DFT results

a simulation of the tandem cell predicts that the indium gallium phosphide In3GaP4 (space group P-43m) (thickness: 1500, lifetime: 10) has a FF_top of 82 %.